Calculated properties

| Compound | Space group | System | Functional | Remark | Result |
|---|---|---|---|---|---|
| Sn$_2$TiTe$_6$ | P$\bar{3}$1m | - | r2SCAN+rVV10 | doubtful: it includes the strain energy of another functional's geometry | formation energy -0.31 eV/atom |
| La3As2S | Immm | - | r²SCAN | - | formation energy -2.08 eV/atom |
| LaIrAuGa$_2$ | P4/nmm | (100) surface, 8.6 Å slab | vdW-DF-C09 | - | calculated band gap 0.00 eV |
| SrPtSb | P$\bar{6}$m2 | (11$\bar{2}$0) surface, 11.3 Å slab | r²SCAN | - | density of states within about 0.2 eV of the Fermi level 0.443 states/eV per atom |
| CaCu$_4$Zn$_2$ | - | thin (101)-oriented layer, approximately 8 Å thick, indexed in the ordered unit cell, with Ag on the outermost Cu sites | GGA-PBEsol | - | work function 4.43 eV |
| hexagonal GaTe | P63/mmc | P substituting for Te, 1 in 16 | BEEF-vdW | - | calculated gap between filled and empty levels 0.000 eV |
| Ti3SiC | Cmcm | Mo substituting for Ti (14-fold site), 1 in 18 | N12 | - | density of states within about 0.4 eV of the Fermi level 0.609 states/eV per atom |
| Ca$_2$Ir$_3$Rh | R$\bar{3}$m | - | r²SCAN | - | volume 17.8 Å³/atom |